{"compound": "PtHoGe₂", "space_group": "Immm", "method": "DFT (r2SCAN)", "n(Ge 4p) per atom summed over filled states": 2.8, "occupied Ge 4p band center relative to the Fermi level [eV]": -3.84}
{"compound": "SnGe₂O₄", "space_group": "P4₂/mbc", "method": "DFT (r2SCAN)", "n(Ge 4p) per atom summed over filled states": 1.2, "barycentre of the filled part of the Ge 4p band referenced to the valence band edge E_v [eV]": -3.60, "n(O 2p) per atom summed over filled states": 5.0, "barycentre of the filled part of the O 2p band referenced to the valence band edge E_v [eV]": -4.50}
{"compound": "AlIrTi₂", "space_group": "F-43m", "method": "DFT (r2SCAN)", "n(Ti 3d) per atom summed over filled states": 2.9, "occupied Ti 3d band center relative to the Fermi level [eV]": -1.74, "n(Ir 5d) per atom summed over filled states": 8.0, "occupied Ir 5d band center relative to the Fermi level [eV]": -3.29, "n(Al 3p) per atom summed over filled states": 2.6, "occupied Al 3p band center relative to the Fermi level [eV]": -3.11}
{"compound": "AgLaTe₂", "space_group": "P2/m", "method": "r²SCAN+rVV10", "n(Ag 4d) per atom summed over filled states": 9.9, "barycentre of the filled part of the Ag 4d band referenced to the valence band edge E_v [eV]": -4.04, "n(La 5d) per atom summed over filled states": 1.9, "n(La 4f) per atom summed over filled states": 0.2, "barycentre of the filled part of the La 4f band referenced to the valence band edge E_v [eV]": -1.06, "n(Te 5s) per atom summed over filled states": 1.7}